orthorhombic Sb2OS2 (Pnma) / r2SCAN+D4 / net magnetic moment μ: 0.00 μB/atom